Simulation summary

initially bare Rh(111), after adsorbing 1.3 N per nm², 0.75 nm² cell
functional: r²SCAN+rVV10
remark: from a provisional projection; its electronic state is in doubt; r2SCAN+rVV10's magnetism here may be an artefact
initial-state average ICOHP of the back bonds to Rh left unbroken, for surface Rh that gains 1 added N neighbours: -1.27 eV
ICOHP_avg,after of retained Rh–Rh back bonds for surface Rh coordinated by 1 added N: -1.06 eV